{"compound": "CuPdLa2", "space_group": "Amm2", "method": "PET-OMat-S (machine-learned potential)", "lowest optical phonon at the zone centre (negative if imaginary) [cm⁻¹]": 67.63}
{"compound": "W3RuIr2", "space_group": "P4/mmm", "method": "PET-OMat-S (machine-learned potential)", "lowest optical phonon at the zone centre (negative if imaginary) [cm⁻¹]": 82.23}
{"compound": "MoCo3Al2", "space_group": "P4/mmm", "method": "PBEsol", "lowest optical phonon at the zone centre (negative if imaginary) [cm⁻¹]": 143.4}
{"compound": "Pt4Pd4Bi", "space_group": "I4/mmm", "method": "PET-MAD-S 1.6 (machine-learned potential)", "lowest optical phonon at the zone centre (negative if imaginary) [cm⁻¹]": 72.61}
{"compound": "Al2Co3Ti", "space_group": "P4/mmm", "method": "MACE-MPA-0 (machine-learned potential)", "lowest optical phonon at the zone centre (negative if imaginary) [cm⁻¹]": 140.2}
{"compound": "Cu2NiCo4", "space_group": "R-3m", "method": "EAM (force field)", "lowest optical phonon at the zone centre (negative if imaginary) [cm⁻¹]": 55.03}
{"compound": "RhTa8", "space_group": "I4/mmm", "method": "PBEsol", "lowest optical phonon at the zone centre (negative if imaginary) [cm⁻¹]": 92.97}
{"compound": "MnCrVTi", "space_group": "F-43m", "method": "MACE-MPA-0 (machine-learned potential)", "lowest optical phonon at the zone centre (negative if imaginary) [cm⁻¹]": 205.8}
{"compound": "Cd4MgS5", "space_group": "I-4m2", "method": "PET-OMat-S+D3(BJ) (machine-learned potential)", "lowest optical phonon at the zone centre (negative if imaginary) [cm⁻¹]": 41.16}
{"compound": "Sn6Au3Pd", "space_group": "P2_1/c", "method": "MACE-MPA-0 (machine-learned potential)", "lowest optical phonon at the zone centre (negative if imaginary) [cm⁻¹]": 19.99}
{"compound": "GaIn2As2Sb", "space_group": "P-3m1", "method": "PET-OMat-S (machine-learned potential)", "lowest optical phonon at the zone centre (negative if imaginary) [cm⁻¹]": 44.52}
{"compound": "Pd2SrP4", "space_group": "I4/mmm", "method": "PBEsol", "lowest optical phonon at the zone centre (negative if imaginary) [cm⁻¹]": 68.21}
{"compound": "ZrPd2Si2", "space_group": "Cmc21", "method": "PBEsol", "lowest optical phonon at the zone centre (negative if imaginary) [cm⁻¹]": 87.11}
{"compound": "RuLiO3", "space_group": "R3c", "method": "MACE-MPA-0 (machine-learned potential)", "lowest optical phonon at the zone centre (negative if imaginary) [cm⁻¹]": 159.0}
{"compound": "Sn2Au2CaSr", "space_group": "P-3m1", "method": "PET-OMat-S (machine-learned potential)", "lowest optical phonon at the zone centre (negative if imaginary) [cm⁻¹]": 27.68}
{"compound": "Mo3V", "space_group": "Fm-3m", "method": "PBEsol", "lowest optical phonon at the zone centre (negative if imaginary) [cm⁻¹]": 224.5}
{"compound": "In2Ba4O", "space_group": "I4_1/amd", "method": "SevenNet-0 (machine-learned potential)", "remark": "doubtful: it relaxed to a cell whose proportions differ from the given one's by over 8%", "lowest optical phonon at the zone centre (negative if imaginary) [cm⁻¹]": 22.79}
{"compound": "Cd2SPo", "space_group": "I-42d", "method": "PBEsol", "lowest optical phonon at the zone centre (negative if imaginary) [cm⁻¹]": 30.22}
{"compound": "TaRb2Cl6", "space_group": "Fm-3m", "method": "PBEsol", "lowest optical phonon at the zone centre (negative if imaginary) [cm⁻¹]": 41.95}
{"compound": "Ga2Ni2Sr", "space_group": "P4/nmm", "method": "PBEsol", "lowest optical phonon at the zone centre (negative if imaginary) [cm⁻¹]": 54.30}
{"compound": "Ru5Mo3", "space_group": "P-6m2", "method": "PBEsol", "lowest optical phonon at the zone centre (negative if imaginary) [cm⁻¹]": 59.05}
{"compound": "Pt8Ru", "space_group": "I4/mmm", "method": "PBEsol", "lowest optical phonon at the zone centre (negative if imaginary) [cm⁻¹]": 98.92}
{"compound": "VW2Cr3", "space_group": "P4/mmm", "method": "PBEsol", "lowest optical phonon at the zone centre (negative if imaginary) [cm⁻¹]": 94.23}
{"compound": "RuNi2Cu", "space_group": "P-6m2", "method": "PBEsol", "lowest optical phonon at the zone centre (negative if imaginary) [cm⁻¹]": 99.50}